## CoAu2CuIn2 (space group P3m1)
vdW-DF2 results
DOS within ~0.2 eV of E_F: 0.627 states/eV per atom
spin polarisation of the electronic states near the Fermi level: -37.52 %
highest spin magnetic moment among all atomic sites: 0.630 Bohr magnetons

## HfAl3C2N2 (space group C2/m)
HSE06 results
DOS within ~0.2 eV of E_F: 0.184 states/eV per atom

## Zr2BiN (space group P63/mmc, no. 194)
SCAN results
DOS within ~0.2 eV of E_F: 0.442 states/eV per atom

## MnCo3Pd (space group Imm2), -2.4% biaxial strain in the (010) plane
PBEsol results
remark: doubtful
DOS within ~0.2 eV of E_F: 1.300 states/eV per atom
spin polarisation of the electronic states near the Fermi level: -26.06 %
highest spin magnetic moment among all atomic sites: 1.459 Bohr magnetons
strain energy: 12.64 meV atom⁻¹
average in-plane normal stress (+ tensile, − compressive): -7.753 GPa

## Ag7In (space group Fmmm)
OFR2 results
DOS within ~0.2 eV of E_F: 0.282 states/eV per atom

## TiFeGa (space group I4mm), on the lattice of VFeGa
rSCAN results
DOS within ~0.2 eV of E_F: 0.867 states/eV per atom
mean magnitude of the group velocity on the Fermi surface: 2.225 10⁵ m/s

## PtSn4 (space group Ccce, no. 68), under uniaxial strain of -0.5% in the [100] direction
rVV10 results
DOS within ~0.2 eV of E_F: 0.329 states/eV per atom

## La2Au4Zn2AlGa (space group C222, no. 21)
PBEsol results
remark: doubtful: the k-mesh, or the interpolation on it, may be too coarse
DOS within ~0.2 eV of E_F: 0.631 states/eV per atom

## Hf2PdNi3Al2 (space group P3m1, no. 156)
LAK results
DOS within ~0.2 eV of E_F: 0.542 states/eV per atom

## Mo5W4Al (space group P4/mmm, no. 123)
PBEsol results
DOS within ~0.2 eV of E_F: 0.683 states/eV per atom
VRH shear modulus G: 114.6 GPa
modulus of elasticity (Hill average): 300.2 GPa
elastic modulus C11: 460.3 GPa
elastic modulus C12: 170.7 GPa
elastic modulus C13: 180.5 GPa

## A15 Mo3Pt (space group Pm-3n), at 20 GPa
mBEEF results
DOS within ~0.2 eV of E_F: 0.897 states/eV per atom

## LiMgPdPb (space group F-43m)
AM05 results
DOS within ~0.2 eV of E_F: 0.274 states/eV per atom
mean magnitude of the group velocity on the Fermi surface: 9.491 10⁵ m/s

## ordered YP0.2As0.8 (space group Immm, no. 71)
PBEsol results
DOS within ~0.2 eV of E_F: 0.116 states/eV per atom

## Sr2Rh2Ru (space group Immm, no. 71)
LDA results
DOS within ~0.2 eV of E_F: 1.399 states/eV per atom
spin polarisation of the electronic states near the Fermi level: 3.12 %
highest spin magnetic moment among all atomic sites: 0.230 Bohr magnetons

## Hf2CrMn3 (space group R-3m, no. 166), +2.4% isotropic strain within the (10-10) plane
PBEsol results
DOS within ~0.2 eV of E_F: 1.013 states/eV per atom
spin polarisation of the electronic states near the Fermi level: 32.59 %
highest spin magnetic moment among all atomic sites: 1.013 Bohr magnetons
average in-plane normal stress (+ tensile, − compressive): 6.303 GPa

## NiCo2Sn2 (space group Pmma, no. 51)
r2SCAN results
DOS within ~0.2 eV of E_F: 0.598 states/eV per atom
spin polarisation of the electronic states near the Fermi level: -19.19 %
highest spin magnetic moment among all atomic sites: 0.879 Bohr magnetons

## In4BiSe3 (space group I4/mmm), on the lattice of In4BiTe3
LDA results
DOS within ~0.2 eV of E_F: 0.456 states/eV per atom

## RuCoIr6 (space group P4/mmm, no. 123)
PBEsol results
DOS within ~0.2 eV of E_F: 1.118 states/eV per atom

## NbRe2Se2Te4 (space group P3m1, no. 156)
rVV10 results
DOS within ~0.2 eV of E_F: 0.835 states/eV per atom
spin polarisation of the electronic states near the Fermi level: 22.88 %
highest spin magnetic moment among all atomic sites: 0.579 Bohr magnetons

## Ta2MoOs (space group Fm-3m, no. 225), +4.5% isotropic strain within the (111) plane
BEEF-vdW results
DOS within ~0.2 eV of E_F: 0.250 states/eV per atom
mean magnitude of the group velocity on the Fermi surface: 4.546 10⁵ m/s
strain energy: 84.49 meV atom⁻¹
average in-plane normal stress (+ tensile, − compressive): 17.42 GPa

## W3CoNi4 (space group P4/mmm, no. 123), at the lattice parameters of Fe3CoNi4
PBEsol results
DOS within ~0.2 eV of E_F: 0.998 states/eV per atom
spin polarisation of the electronic states near the Fermi level: -37.08 %
highest spin magnetic moment among all atomic sites: 1.400 Bohr magnetons
orbital magnetic moment of the most magnetic element: 0.064 Bohr magnetons

## ZrTi4Co (space group P4/mmm, no. 123)
r2SCAN results
DOS within ~0.2 eV of E_F: 0.946 states/eV per atom
spin polarisation of the electronic states near the Fermi level: -3.29 %
highest spin magnetic moment among all atomic sites: 1.191 Bohr magnetons

## In5N3As2 (space group I4/mmm, no. 139)
LAK results
DOS within ~0.2 eV of E_F: 0.368 states/eV per atom

## silver (space group Im-3m, no. 229)
PBEsol results
DOS within ~0.2 eV of E_F: 0.279 states/eV per atom
mean magnitude of the group velocity on the Fermi surface: 13.76 10⁵ m/s
elastic modulus C11: 108.1 GPa
elastic modulus C12: 119.0 GPa
elastic modulus C44: 68.19 GPa

## MgY2 (space group I4/mmm, no. 139), +0.75% isotropic strain within the (100) plane
r2SCAN+SOC results
DOS within ~0.2 eV of E_F: 1.323 states/eV per atom
mean magnitude of the group velocity on the Fermi surface: 2.135 10⁵ m/s
strain energy: 0.721 meV atom⁻¹
average in-plane normal stress (+ tensile, − compressive): 0.465 GPa

## L12 Ni3Sn, +0.5% isotropic strain within the (001) plane
PBEsol results
remark: doubtful: the average over energy may be far from the value at the Fermi level itself, and can even change the other way
DOS within ~0.2 eV of E_F: 0.703 states/eV per atom

## YCo2As2 (space group I4/mmm)
HSE12s results
DOS within ~0.2 eV of E_F: 0.402 states/eV per atom
spin polarisation of the electronic states near the Fermi level: -17.43 %
highest spin magnetic moment among all atomic sites: 1.693 Bohr magnetons

## MoCoPt2 (space group P4/mmm, no. 123)
MS1 results
DOS within ~0.2 eV of E_F: 0.821 states/eV per atom
mean magnitude of the group velocity on the Fermi surface: 3.291 10⁵ m/s
spin polarisation of the electronic states near the Fermi level: 20.59 %
highest spin magnetic moment among all atomic sites: 1.770 Bohr magnetons

## WMo2Ni2 (space group I4mm), -1.6% uniaxial strain along [001]
PBEsol results
DOS within ~0.2 eV of E_F: 0.354 states/eV per atom
strain energy: 4.534 meV atom⁻¹
axial stress under uniaxial loading (tensile positive): -6.757 GPa

## Pt3Ni3GeSi2 (space group I-4m2, no. 119), P = 4 GPa
r2SCAN results
DOS within ~0.2 eV of E_F: 0.310 states/eV per atom

## Ag4SnBi (space group F-43m, no. 216)
r2SCAN results
DOS within ~0.2 eV of E_F: 0.362 states/eV per atom

## Hf3Pd2Al3 (space group P-62m, no. 189), under uniaxial strain of -2% in the [1-100] direction
r2SCAN+rVV10 results
DOS within ~0.2 eV of E_F: 0.518 states/eV per atom